Computed values

Zr15Co13Bi15 in I-4m2 by r2SCAN -> volumetric mass density 9.95 g/cm³, energy relative to the most stable decomposition products 26 meV atom⁻¹, cohesive energy of the solid 4.61 eV per atom, density of states at the Fermi level 0.05 per eV per atom
Sc6Hf4C8Sb in P2/m by r2SCAN -> magnetization M 0.00 μ_B/atom
Zn5Ge4Ta2O18 in R-3, ion: Ni2+, site: Zn by NEVPT2 -> Ni²⁺ ³A_2 → ³T_2 transition energy 0.80 eV, Ni²⁺ ³A_2 → ³T_1(F) transition energy 1.38 eV, energy of the ³T_1(³P) absorption band of Ni²⁺ 3.07 eV
ordered Mg0.8Cd0.2Te in P3m1, (11-20) slab by the study of adsorption in HSE06+D4 (starting from r2SCAN+rVV10's structures) -> O adsorption energy (HSE06+D4) 1.06 eV, S adsorption energy (HSE06+D4) 0.29 eV, HSE06+D4 adsorption energy difference (O minus S) 0.77 eV
CsTa9Te16 in P-3m1 by r2SCAN+rVV10 -> shear modulus 19 GPa, tensile modulus 47 GPa
KNb2CS2 in P-3m1 by r2SCAN -> magnetization M 0.00 μ_B/atom
Sr2CdWO6 in P21/c by r2SCAN -> magnetization M 0.00 μ_B/atom
Ag5CrF8 in P21/c by r2SCAN -> incompressibility 54 GPa
L21 ScAg2In, (110) slab by r2SCAN -> vacuum work function 4.15 eV
Ni6Ge3Sb in C2 by r2SCAN -> incompressibility 163 GPa
Nd2Si2O7 in P-1, (100) surface, against: SiC by band alignment (HSE06, as a correction to r2SCAN) (remark: about 0.3 eV more on a face of like energy; 4f levels left out) -> HSE06 hole injection barrier from cubic SiC 1.79 eV, lowest carrier injection barrier from cubic-phase SiC calculated with HSE06 for the lowest-energy facet 1.79 eV
Sc8Pt24B in Pm-3m by r2SCAN -> ΔEf -1.12 eV per atom
La4Si2O8NF in P21, (10-1) slab by r2SCAN -> specific surface energy 0.95 J/m²
Mg3Pt4Au2Ga2Bi in I4/mmm by r2SCAN -> ΔEf -0.59 eV per atom
AgAsS2 in R-3 by r2SCAN -> calculated Eg 1.71 eV; vs lab value: AgAsS2 (phase not stated): band gap 2.11 eV (295 K, indirect, polarization parallel to crystal axis, indirect absorption edge)
Ir2Pt2Cu in P-3m1 by LDA -> ΔEf 0.02 eV per atom
RbBa2Hf2TaO9 in Cmcm by HSE06 -> calculated minimum direct band gap 3.57 eV
MgHfAs2 in P-3m1, (01-12) slab by r2SCAN -> specific surface energy 0.87 J/m²
ZrInAl2 in I4/mmm, (111) slab by r2SCAN -> vacuum work function 4.29 eV
KCu2AsSe4 in I-42m by r2SCAN+rVV10 -> magnetization M 0.00 μ_B/atom
Mn2Pd5Pb in C2/m, (001) slab by RPBE -> energy of hydrogen adsorption with the revised Perdew–Burke–Ernzerhof (RPBE) functional -0.24 eV
Ca5Pt2Ge2 in Cmce by r2SCAN -> average volume per atom 24.8 Å³ per atom
CoNi3Si4 in Pm by r2SCAN -> elongation of the Wulff polyhedron 1.08, Wulff shape flatness 1.12, area fraction of the dominant facet family in the Wulff shape 25 %, weighted surface energy of the Wulff shape 2.02 J/m², formation energy of a 5 nm nanoparticle -0.280 eV per atom, sphericity of the Wulff shape 0.94
Ti3CdTlB4 in R3m by r2SCAN -> ΔEf -0.72 eV per atom